Simulation summary

GeP₃Zr₂ (space group P-4m2, tetragonal); r2SCAN; atomic volume: 17 Å^3/atom
Al₅Co₂Ni₂Rh (space group P4/mmm, tetragonal); MACE-MPA-0 (machine-learned potential); E_form: -0.7 eV per atom
H₆MnNaRb (space group F-43m, cubic); PBEsol (remark: doubtful); hole effective mass mh* harmonically averaged over directions: 1.740 mₑ
GeNiSiZr₂ (space group C2/m, monoclinic), +1.2% biaxial strain in the (001) plane; SevenNet-l3i5 (machine-learned potential); E_strained − E_unstrained: 3.510 meV/atom; mean in-plane normal stress in the tension-positive convention: 2.762 GPa